Calculated properties

crystal & system & functional & lowest Wiberg bond order from Fe to hydroxide & highest Wiberg bond order from Fe to hydroxide & Wiberg bond order from Fe to water \\
\hline
[Fe(OH)3(H2O)]⁻(aq) & distorted tetrahedral, quintet & ωB97M-V/SMD//B3LYP-D4 with no outer waters & 0.29 & 0.36 & 0.13 \\